formula & space group & method & mass density [g/cm³] & decomposition energy (negative if stable) [meV atom⁻¹] & cohesive energy of the solid [eV/atom] & DOS(EF) [per eV per atom] \\
\hline
RbSn2I2F & P-3m1 & r2SCAN+rVV10 & 4.49 & 312 & 2.95 & 0.18 \\